First-principles data

α-quartz SiO2 (space group P3221), vacancy of O next to a vacancy of Si, charge 0 / r2SCAN (remark: such values missed their lab check; the pair came apart as it relaxed; the frozen core may make Si's shifts 10 to 20% too large) / Si 2p XPS binding energy shift from the pristine host (initial-state approximation, one atom 5.7 Å away from the defect center) 0.47 eV
zinc blende SiGe (space group F-43m), substitutional B impurity at the Si site, chemically ordered alloy, defect charge -1 / r2SCAN (remark: such values missed their lab check; metastable, as the same atoms form a lower defect; one k-point can split like atoms by about 0.3 eV; the frozen core may make Si's shifts 10 to 20% too large) / Si 2p core-electron binding energy shift ΔCEBE referenced to defect-free bulk (initial-state model, mean of 7 atoms at a distance of 3.8 Å from the defect centre) -0.30 eV / Si 2p core-electron binding energy shift ΔCEBE referenced to defect-free bulk (initial-state model, mean of 4 atoms at a distance of 3.9 Å from the defect centre) -0.29 eV
Si (silicon), pair made of interstitial N and interstitial C, net charge -1 e / r2SCAN (remark: such values missed their lab check; one k-point can split like atoms by about 0.3 eV; the frozen core may make Si's shifts 10 to 20% too large) / Si 2p core-electron binding energy shift ΔCEBE referenced to defect-free bulk (initial-state model, mean of 2 atoms at a distance of 1.2 Å from the defect centre) -0.48 eV / initial-state Si 2p core-level binding-energy shift relative to the perfect crystal (single atom 3.0 Å from the defect center, lower value of the 2 inequivalent sites at that distance) -0.68 eV / initial-state Si 2p core-level binding energy shift relative to the pristine crystal for an atom 3.0 Å from the defect center (higher value of 2 inequivalent site types at that distance) -0.04 eV / Si 2p core-electron binding energy shift ΔCEBE referenced to defect-free bulk (initial-state model, mean of 4 atoms at a distance of 3.1 Å from the defect centre) -0.60 eV / Si 2p core-electron binding energy shift ΔCEBE referenced to defect-free bulk (initial-state model, mean of 2 atoms at a distance of 4.1 Å from the defect centre) -0.34 eV / average initial-state Si 2p core-level shift (CLS, binding-energy scale) from pristine bulk for 2 atoms in the shell 4.2 Å from the defect center, lower in value of the shell's 2 environments -0.52 eV
Si2N2O (disilicon dinitride oxide) (space group Cmc2_1), substitutional Zn impurity at the Si site, net charge -2 e / r2SCAN (remark: such values missed their lab check; the frozen core may make Si's shifts 10 to 20% too large) / Si 2p core-electron binding energy shift ΔCEBE referenced to defect-free bulk (initial-state model, mean of 4 atoms at a distance of 3.0 Å from the defect centre) -1.77 eV / initial-state Si 2p core-level binding-energy shift relative to the perfect crystal (single atom 3.1 Å from the defect center, lower value of the 2 inequivalent sites at that distance) -1.94 eV / initial-state Si 2p core-level binding energy shift relative to the pristine crystal, averaged over 2 atoms at 3.1 Å from the defect center (higher value of 2 inequivalent site types at that distance) -1.73 eV
4H-silicon carbide, pair made of interstitial O and C on the Si site, 4H, q = 0, Si site (4 × C at 1.88–1.89 Å) + C site (4 × Si at 1.88–1.90 Å) / r2SCAN (remark: such values missed their lab check; the frozen core may make Si's shifts 10 to 20% too large) / Si 2p XPS binding energy shift from the pristine host (initial-state approximation, one atom 2.3 Å away from the defect center) 0.22 eV / Si 2p XPS binding energy shift from the pristine host (initial-state approximation, one atom 2.5 Å away from the defect center) 0.09 eV / Si 2p XPS binding energy shift from the pristine host (initial-state approximation, one atom 2.6 Å away from the defect center) -0.04 eV / Si 2p XPS binding energy shift from the pristine host (initial-state approximation, one atom 3.5 Å away from the defect center) 0.04 eV / Si 2p XPS binding energy shift from the pristine host (initial-state approximation, one atom 4.1 Å away from the defect center) -0.11 eV
β-Si3N4 (space group P63/m), C on Si's site next to Mg on Si's site, charge -2 / r2SCAN (remark: such values missed their lab check) / initial-state Si 2p core-level binding energy shift relative to the pristine crystal for an atom 3.7 Å from the defect center (higher value of 2 inequivalent site types at that distance) -0.49 eV / Si 2p XPS binding energy shift from the pristine host (initial-state approximation, one atom 3.8 Å away from the defect center) -0.50 eV / Si 2p XPS binding energy shift from the pristine host (initial-state approximation, one atom 4.2 Å away from the defect center) -0.36 eV
zircon-type hafnium orthosilicate, pair made of interstitial H and a Hf vacancy, net charge -3 e / r2SCAN (remark: such values missed their lab check; the frozen core may make Si's shifts 10 to 20% too large) / Si 2p XPS binding energy shift from the pristine host (initial-state approximation, one atom 2.8 Å away from the defect center) -1.38 eV / Si 2p XPS binding energy shift from the pristine host (initial-state approximation, one atom 3.0 Å away from the defect center) -0.40 eV / Si 2p XPS binding energy shift from the pristine host (initial-state approximation, one atom 3.3 Å away from the defect center) -1.38 eV